Calculated properties

Crystal	Space group	Case	Method	Remark	Electron work function [eV]
Sc2Pd2Sn	R-3m	(0001) surface, 4.9 Å film	DFT-LDA	doubtful	3.17
ScHfRhCo (110)	F-43m, cubic	11.2 Å film	HISS	-	4.18